Y2Ga4ScAlN8 (space group Amm2, orthorhombic) by r2SCAN50 → strong-absorption onset (α = 10 μm⁻¹) 6.337 eV, reflectivity at 589 nm 12.89 %, 589 nm refractive index 2.121, imaginary part of the refractive index at 589 nm 0.000, 193 nm refractive index 2.703, imaginary part of the refractive index at 193 nm 0.175
InB3N2P2 (space group Pmm2, orthorhombic), +3% biaxial strain in the (010) plane by rev-vdW-DF2 → strong-absorption onset (α = 10 μm⁻¹) 0.928 eV, reflectivity at 589 nm 35.79 %, 589 nm refractive index 3.035, imaginary part of the refractive index at 589 nm 1.620, 193 nm refractive index 3.086, imaginary part of the refractive index at 193 nm 2.240
SO3 (space group P21/c, monoclinic) by rev-vdW-DF2 → strong-absorption onset (α = 10 μm⁻¹) 6.040 eV, reflectivity at 589 nm 7.924 %, 589 nm refractive index 1.784, imaginary part of the refractive index at 589 nm 0.000, 193 nm refractive index 2.450, imaginary part of the refractive index at 193 nm 0.266
AsF3 (space group P63/mmc, hexagonal) by PBEsol → strong-absorption onset (α = 10 μm⁻¹) 3.821 eV, reflectivity at 589 nm 17.80 %, 589 nm refractive index 2.459, imaginary part of the refractive index at 589 nm 0.000, 193 nm refractive index 2.490, imaginary part of the refractive index at 193 nm 2.605
luzonite Cu3AsS4, at 3 GPa by r2SCAN → strong-absorption onset (α = 10 μm⁻¹) 0.868 eV, reflectivity at 589 nm 28.89 %, 589 nm refractive index 3.138, imaginary part of the refractive index at 589 nm 0.727, 193 nm refractive index 2.283, imaginary part of the refractive index at 193 nm 1.328; vs observed: Cu3AsS4 (enargite, Pmn21) at ambient pressure: refractive index 3.14 (greatest principal value)
Al4CO4 (space group Cmc21, orthorhombic), +4.5% shear strain between [010] and [100] by DD-RSH-CAM → strong-absorption onset (α = 10 μm⁻¹) 7.287 eV, reflectivity at 589 nm 6.479 %, 589 nm refractive index 1.683, imaginary part of the refractive index at 589 nm 0.000, 193 nm refractive index 1.944, imaginary part of the refractive index at 193 nm 0.000; vs observed: unstrained Al4CO4 (orthorhombic): refractive index 1.985 (at 589 nm, least principal value)
SnGe2SiO8 (space group P-4, tetragonal) by r2SCAN → strong-absorption onset (α = 10 μm⁻¹) 4.696 eV, reflectivity at 589 nm 5.960 %, 589 nm refractive index 1.646, imaginary part of the refractive index at 589 nm 0.000, 193 nm refractive index 1.570, imaginary part of the refractive index at 193 nm 0.133
Au2CdGeS4 (space group Pmn21, orthorhombic), on the lattice of Ag2CdGeS4 by PBEsol → strong-absorption onset (α = 10 μm⁻¹) 2.135 eV, reflectivity at 589 nm 33.07 %, 589 nm refractive index 3.657, 193 nm refractive index 1.877, imaginary part of the refractive index at 193 nm 1.897
B2PN (space group Amm2, orthorhombic) by HSE06 → strong-absorption onset (α = 10 μm⁻¹) 2.422 eV, reflectivity at 589 nm 26.31 %, 589 nm refractive index 3.092, imaginary part of the refractive index at 589 nm 0.197, 193 nm refractive index 1.876, imaginary part of the refractive index at 193 nm 0.698
Zn8S6TeSe (space group Pm, monoclinic) by r2SCAN → strong-absorption onset (α = 10 μm⁻¹) 3.871 eV, reflectivity at 589 nm 19.83 %, 589 nm refractive index 2.605, imaginary part of the refractive index at 589 nm 0.001, 193 nm refractive index 2.595, imaginary part of the refractive index at 193 nm 2.002
HIrS2 (space group Pmn21, orthorhombic) by HSE06+D3(BJ) → strong-absorption onset (α = 10 μm⁻¹) 2.165 eV, 193 nm refractive index 1.967, imaginary part of the refractive index at 193 nm 1.462
SiSe2 (space group Ibam) by HSE06+D3 → strong-absorption onset (α = 10 μm⁻¹) 4.256 eV, reflectivity at 589 nm 14.43 %, 589 nm refractive index 2.225, imaginary part of the refractive index at 589 nm 0.000, 193 nm refractive index 2.603, imaginary part of the refractive index at 193 nm 1.142
B20 RuGe (space group P213, cubic), +1.5% uniaxial strain along [001] by r2SCAN → strong-absorption onset (α = 10 μm⁻¹) 0.785 eV, reflectivity at 589 nm 54.09 %, 589 nm refractive index 5.061, imaginary part of the refractive index at 589 nm 2.713, 193 nm refractive index 2.605, imaginary part of the refractive index at 193 nm 2.658
K3Zn2F7 (space group I4/mmm, tetragonal) by GW (G0W0 from HSE06) → strong-absorption onset (α = 10 μm⁻¹) 10.85 eV, reflectivity at 589 nm 2.491 %, 589 nm refractive index 1.375, imaginary part of the refractive index at 589 nm 0.000, 193 nm refractive index 1.417, imaginary part of the refractive index at 193 nm 0.000
La2PbSnO6 (space group R3, rhombohedral) by PBEsol → strong-absorption onset (α = 10 μm⁻¹) 2.945 eV, reflectivity at 589 nm 18.45 %, 589 nm refractive index 2.506, imaginary part of the refractive index at 589 nm 0.000, 193 nm refractive index 2.255, imaginary part of the refractive index at 193 nm 1.313
WTeO6 (space group R-3, rhombohedral) by HSE06 → strong-absorption onset (α = 10 μm⁻¹) 4.130 eV, reflectivity at 589 nm 15.80 %, 589 nm refractive index 2.320, imaginary part of the refractive index at 589 nm 0.000, 193 nm refractive index 1.618, imaginary part of the refractive index at 193 nm 1.166
MgInH5 (space group Immm, orthorhombic) by MS0 → strong-absorption onset (α = 10 μm⁻¹) 3.721 eV, reflectivity at 589 nm 13.47 %, 589 nm refractive index 2.159, imaginary part of the refractive index at 589 nm 0.000, 193 nm refractive index 2.010, imaginary part of the refractive index at 193 nm 1.426
NaK3ZrSe2S2 (space group Cmm2, orthorhombic) by HSE06 → strong-absorption onset (α = 10 μm⁻¹) 3.990 eV, reflectivity at 589 nm 6.943 %, 589 nm refractive index 1.716, imaginary part of the refractive index at 589 nm 0.000, 193 nm refractive index 1.423, imaginary part of the refractive index at 193 nm 0.948
HfO3 (space group Cmcm), -0.5% biaxial strain in the (010) plane by rev-vdW-DF2 → strong-absorption onset (α = 10 μm⁻¹) 5.526 eV, reflectivity at 589 nm 12.95 %, 589 nm refractive index 2.124, imaginary part of the refractive index at 589 nm 0.000, 193 nm refractive index 3.023, imaginary part of the refractive index at 193 nm 0.483
HgTe (space group P3221, trigonal), -1.2% uniaxial strain along [0001] by PBEsol → strong-absorption onset (α = 10 μm⁻¹) 1.440 eV, reflectivity at 589 nm 56.24 %, 589 nm refractive index 4.341, imaginary part of the refractive index at 589 nm 3.340, 193 nm refractive index 1.181, imaginary part of the refractive index at 193 nm 1.783; vs observed: unstrained HgTe (F-43m): refractive index 3.7
Sr3PSb (space group Pmmn, orthorhombic) by DD-r2SCANH → strong-absorption onset (α = 10 μm⁻¹) 2.388 eV, reflectivity at 589 nm 28.58 %, 589 nm refractive index 3.292, imaginary part of the refractive index at 589 nm 0.118, 193 nm refractive index 1.385, imaginary part of the refractive index at 193 nm 1.761
HfZrMo4O16 (space group C2, monoclinic) by SCAN → strong-absorption onset (α = 10 μm⁻¹) 3.657 eV, reflectivity at 589 nm 17.48 %, 589 nm refractive index 2.437, imaginary part of the refractive index at 589 nm 0.000, 193 nm refractive index 2.071, imaginary part of the refractive index at 193 nm 1.182
Ga4Al2N5P (space group Cm, monoclinic), at 6 GPa by r2SCAN0 → strong-absorption onset (α = 10 μm⁻¹) 5.002 eV, reflectivity at 589 nm 15.46 %, 589 nm refractive index 2.296, imaginary part of the refractive index at 589 nm 0.000, 193 nm refractive index 3.056, imaginary part of the refractive index at 193 nm 0.585
Ba3Al2O6 (space group I4/mmm, tetragonal) by r2SCAN → strong-absorption onset (α = 10 μm⁻¹) 5.032 eV, reflectivity at 589 nm 11.32 %, 589 nm refractive index 2.014, imaginary part of the refractive index at 589 nm 0.000, 193 nm refractive index 2.316, imaginary part of the refractive index at 193 nm 0.366; vs observed: Ba3Al2O6 (Pa-3): refractive index 1.735 (at 589 nm)
AuS2Cl (space group C2221), +1% uniaxial strain along [100], other dimensions held by DD-r2SCANH → strong-absorption onset (α = 10 μm⁻¹) 2.252 eV, reflectivity at 589 nm 33.50 %, 589 nm refractive index 3.744, imaginary part of the refractive index at 589 nm 0.120, 193 nm refractive index 2.247, imaginary part of the refractive index at 193 nm 0.981
chalcopyrite CuBSe2, +1% biaxial strain in the (100) plane by TASK → strong-absorption onset (α = 10 μm⁻¹) 3.015 eV, reflectivity at 589 nm 25.47 %, 589 nm refractive index 3.038, imaginary part of the refractive index at 589 nm 0.000, 193 nm refractive index 2.579, imaginary part of the refractive index at 193 nm 1.428
Ag2HgSnS2Se2 (space group Fmm2, orthorhombic) by B3PW91 → strong-absorption onset (α = 10 μm⁻¹) 2.152 eV, reflectivity at 589 nm 24.88 %, 589 nm refractive index 2.916, 193 nm refractive index 2.145, imaginary part of the refractive index at 193 nm 1.215
HgZn5S5Se (space group P3m1), -2.4% uniaxial strain along [0001], other dimensions held by AM05 → strong-absorption onset (α = 10 μm⁻¹) 3.066 eV, reflectivity at 589 nm 22.83 %, 589 nm refractive index 2.814, imaginary part of the refractive index at 589 nm 0.194, 193 nm refractive index 2.460, imaginary part of the refractive index at 193 nm 1.857
Y2Se3 (space group P-3m1), +2.25% shear strain between [1-100] and [0001] by GW (G0W0 from PBEsol) → strong-absorption onset (α = 10 μm⁻¹) 2.877 eV, reflectivity at 589 nm 26.81 %, 589 nm refractive index 3.147, imaginary part of the refractive index at 589 nm 0.000, 193 nm refractive index 2.171, imaginary part of the refractive index at 193 nm 2.182
BiSeCl (space group P21/m, monoclinic) by rev-vdW-DF2 → strong-absorption onset (α = 10 μm⁻¹) 2.373 eV, reflectivity at 589 nm 33.93 %, 589 nm refractive index 3.780, imaginary part of the refractive index at 589 nm 0.189, 193 nm refractive index 0.664, imaginary part of the refractive index at 193 nm 1.321
SeO3 (space group P-421c, tetragonal) by TPSSh → strong-absorption onset (α = 10 μm⁻¹) 4.573 eV, reflectivity at 589 nm 9.902 %, 589 nm refractive index 1.918, imaginary part of the refractive index at 589 nm 0.000, 193 nm refractive index 1.584, imaginary part of the refractive index at 193 nm 0.608
Sc2MnTeO8 (space group Cmmm), spins ferromagnetic by r2SCAN → strong-absorption onset (α = 10 μm⁻¹) 2.969 eV, 589 nm refractive index 2.590, imaginary part of the refractive index at 589 nm 0.127, 193 nm refractive index 2.126